Simulation summary

With AM05, we obtain for a (101)-oriented surface of BaMg2Bi2 intermetallic in I4/mmm (8.8 Å slab) an electron affinity (EA) of 3.2 eV.

With PBEsol+D3, we obtain for a (010)-oriented surface of Ag2CdGeSeTe3 in Cm (8.8 Å slab) an electron affinity (EA) of 4.4 eV.